DFT results

With r²SCAN, we obtain for a Ga atom (neighbours O at 1.82, 1.83 and 1.85 Å; H at 1.63 Å; nearest metal Zn at 2.70 Å; 1.63 Å from the defect) at an O vacancy holding two H (charge +2; as one H on metal and a hydroxyl; the missing O was bonded to 1 In, 1 Ga and 1 Zn; nearest metals Zn at 1.9 Å, Ga at 2.0 Å, In at 2.5 Å, Ga at 2.7 Å and Ga at 3.1 Å) in amorphous InGaZnO4 (remark: such values missed their lab check; a learned potential made the glass) a C_Q (e²qQ/h) of ⁷¹Ga of -13.0 MHz and an electric-field-gradient (EFG) asymmetry η of 0.35.